Task: estimate the PBEsol result for the band of the Si-O stretch of OH bonded to Si (2 modes per cell) at the reacting site after the step Hf-O-H* + SiH(NMe2)3 → Hf-O-SiH(NMe2)2* + HNMe2 (earlier: HfCl4 binds at O-H and loses Cl as HCl, then H2O replaces the grafted group's Cl with OH, releasing HCl (three times)) on α-cristobalite SiO2(101) with 4.9 single silanols per nm² (1.6 nm² cell) (remark: the product may have lower forms).
Answer: average length of the stretching bonds 1.622 Å